[r²SCAN with semicore states] a-InGaZnO4 cooled at a rate of 3 × 10¹² K/s, O atom (bonded to 1 In, 2 Ga and 1 Zn at 1.84 to 2.22 Å), quenched sample no. 4, free of defects (remark: such values missed their lab check; a learned potential made the glass): ¹⁷O C_Q = 1.93 MHz